Simulation summary

* monoclinic ZrO2 in P21/c, Re on Zr's site, net spin 1 μB at charge -2 and 0 μB at charge -3: DD-r2SCAN (remark: one charge is never the lowest (negative U); the spin is unsure) transition level ε(−2/−3) measured from the VBM 5.26 eV, transition level ε(−2/−3) measured down from the CBM 0.75 eV
* h-BN, substitutional barium impurity at the boron site (BaB): HSE06 (remark: the host's gap may be too narrow; not checked against measurements) transition level ε(0/−1) measured from the VBM 2.10 eV, transition level ε(0/−1) measured down from the CBM 3.42 eV
* wurtzite GaN, substitutional germanium impurity at the gallium site paired with a gallium monovacancy (GeGa–VGa), most stable configuration of each charge state: r2SCAN (remark: its two charges lie on unlike sites or axes; not checked against measurements) transition level ε(0/−1) measured from the VBM 1.07 eV, pressure derivative of the (0/-1) level position above the valence-band maximum 0 meV/GPa, shift per unit pressure of the (0/-1) trap depth measured from the conduction band edge, E_C − E_T 36 meV/GPa
* zinc-blende ZnSe in F-43m, interstitial H: G0W0@r2SCAN + r2SCAN relaxation energies (remark: the host's gap may be too narrow; not converged with the cell's size; not checked against measurements) transition level ε(+1/−1) measured from the VBM 1.88 eV
* ZnInGaO4 in R3m, interstitial Fe: r2SCAN with HSE06 band edges (remark: a lower state may be missing; the guest may have taken a host atom's site; less sure for a partly filled d or f shell; an unsure finite-size correction; the host's gap may be too narrow) transition level ε(+3/+2) measured from the VBM 2.16 eV, transition level ε(+3/+2) measured down from the CBM 0.87 eV
* cubic diamond (C), substitutional copper impurity (CuC): r2SCAN with HSE06 band edges (remark: less sure for a partly filled d or f shell; a charge may not be stable; the host's gap may be too narrow; this method missed its lab check) transition level ε(+2/+1) measured from the VBM 0.28 eV, transition level ε(+2/+1) measured down from the CBM 5.01 eV
* rutile SnO2 in P42/mnm, Ge on Sn's site: DD-RSH-CAM (remark: the host's gap may be too wide) transition level ε(+1/0) measured from the VBM 1.39 eV, transition level ε(+1/0) measured down from the CBM 2.75 eV
* CuAu-I GaAlAs2, substitutional iridium impurity at the aluminum site (IrAl), ordered alloy: HSE06 (remark: spin-orbit coupling matters here, and is left out; less sure for a partly filled d or f shell; a charge may not be stable; a lower state may be missing) transition level ε(+2/+1) measured from the VBM 0.26 eV, transition level ε(+2/+1) measured down from the CBM 1.59 eV
* vacancy of W in free-standing monolayer WSSe (Janus 2H): HSE06 (remark: a charge is only barely stable; such values missed their lab check) transition level ε(+1/0) measured from the VBM 0.08 eV, transition level ε(+1/0) measured down from the CBM 2.16 eV, position of the +1/0 defect transition level relative to E_vac -5.73 eV, transition level ε(−1/−2) measured from the VBM 2.20 eV, transition level ε(−1/−2) measured down from the CBM 0.04 eV, position of the -1/-2 defect transition level relative to E_vac -3.61 eV
* F on Se's site in free-standing monolayer 1T-ZrSe2: dielectric-dependent range-separated hybrid r2SCAN (remark: a shallow level, mostly set by the cell's size; depends on the cell's size; such values missed their lab check) transition level ε(+1/0) measured from the VBM 1.33 eV, transition level ε(+1/0) measured down from the CBM 0.50 eV, position of the +1/0 defect transition level relative to E_vac -5.17 eV
* β-Si3N4, nitrogen-on-silicon antisite (NSi), total magnetic moment 1 μB for q = -2 and 0 μB for q = -3: DD-r2SCAN transition level ε(−2/−3) measured from the VBM 4.52 eV, transition level ε(−2/−3) measured down from the CBM 2.43 eV
* InAl7N8 in Cm, B on N's site, an ordered alloy, on the 2a site with 4 Al neighbours at a mean 1.94 Å: DD-RSH-CAM transition level ε(+4/+1) measured from the VBM 1.92 eV, transition level ε(+4/+1) measured down from the CBM 3.31 eV, transition level ε(+1/0) measured from the VBM 2.36 eV, transition level ε(+1/0) measured down from the CBM 2.87 eV, transition level ε(0/−1) measured from the VBM 3.11 eV, transition level ε(0/−1) measured down from the CBM 2.11 eV
* wurtzite BeO, substitutional fluorine impurity at the oxygen site (FO): HSE06 (remark: the carriers may be the host's own; the host's gap may be too narrow; this method missed its lab check) transition level ε(+1/−1) measured from the VBM 7.78 eV, transition level ε(+1/−1) measured down from the CBM 1.79 eV
* zinc-blende CdS, aluminum in an interstitial position (Al_i): DD-RSH-CAM (remark: a lower state may be missing; the guest may have taken a host atom's site; this method missed its lab check) transition level ε(+3/+1) measured from the VBM 2.36 eV, transition level ε(+3/+1) measured down from the CBM 0.32 eV
* rhombohedral AlF3, substitutional magnesium impurity at the aluminum site (MgAl): DD-RSH-CAM (remark: a lower state may be missing; the carriers may be the host's own; a charge may not be stable; the host's gap may be too wide; this method missed its lab check) transition level ε(+1/0) measured from the VBM 3.40 eV, transition level ε(+1/0) measured down from the CBM 12.12 eV
* Ta3N5 in Cmcm, substitutional nickel impurity at the tantalum site (NiTa), 8f site, 6-fold N coordination, ⟨d⟩ = 2.09 Å: DD-RSH-CAM + a hydrogenic model with r2SCAN's band mass (remark: less sure for a partly filled d or f shell; this method missed its lab check) transition level ε(0/−1) measured from the VBM 0.00 eV, transition level ε(0/−1) measured down from the CBM 2.30 eV
* 4H-SiC in P63mc, substitutional copper impurity at the carbon site (CuC), at the 2a Wyckoff position with 4 Si nearest neighbours, average distance 1.89 Å: G0W0@r2SCAN + r2SCAN relaxation energies (remark: less sure for a partly filled d or f shell; a charge may not be stable; the host's gap may be too narrow; not converged with the cell's size; not checked against measurements) transition level ε(−1/−2) measured from the VBM 3.13 eV
* wurtzite AlN in P63mc, substitutional boron impurity at the aluminum site (BAl): r2SCAN with HSE06 band edges + a polaron self-interaction correction (remark: may be too deep; the host's gap may be too narrow) transition level ε(+1/0) measured from the VBM 0.14 eV, transition level ε(+1/0) measured down from the CBM 5.46 eV
* Pb2ZrTiO6 in R3m, substitutional molybdenum impurity at the zirconium site (MoZr): DD-RSH-CAM (remark: less sure for a partly filled d or f shell) transition level ε(+2/+1) measured from the VBM 2.36 eV, transition level ε(+2/+1) measured down from the CBM 2.02 eV
* B4C in Cm, interstitial Cu: G0W0@r2SCAN + r2SCAN relaxation energies (remark: a lower state may be missing; less sure for a partly filled d or f shell; the host's gap may be too narrow; not converged with the cell's size; not checked against measurements) transition level ε(+1/−1) measured from the VBM 3.08 eV
* cubic Sc2O3, substitutional tungsten impurity at the scandium site (WSc), at the 8a Wyckoff position with 6 O nearest neighbours, average distance 2.12 Å: DD-RSH-CAM (remark: spin-orbit coupling matters here, and is left out; less sure for a partly filled d or f shell; the host's gap may be too wide) transition level ε(0/−1) measured from the VBM 6.52 eV, transition level ε(0/−1) measured down from the CBM 0.76 eV
* rutile GeO2 in P42/mnm, Si on Ge's site: r2SCAN with HSE06 band edges + a polaron self-interaction correction (remark: may be too deep; the host's gap may be too narrow) transition level ε(+1/0) measured from the VBM 0.22 eV, transition level ε(+1/0) measured down from the CBM 3.53 eV
* HfZrO4 in Pc, vacancy of O, on the O site with 2 Hf + 2 Zr neighbours at a mean 2.19 Å, net spin 1 μB at charge +1 and 0 μB at charge 0, in a metastable form at charge +1: HISS (remark: this method missed its lab check) transition level ε(+1/0) measured from the VBM 4.49 eV, transition level ε(+1/0) measured down from the CBM 2.00 eV
* alpha-quartz SiO2, substitutional phosphorus impurity at the oxygen site (PO), net magnetization 1 μB (q = +4), 0 μB (q = +3), metastable geometry for q = +4: DD-r2SCAN (remark: it has rearranged away from the named sites; one charge is never the lowest (negative U); an unsure charge correction) transition level ε(+4/+3) measured from the VBM 2.37 eV, transition level ε(+4/+3) measured down from the CBM 8.21 eV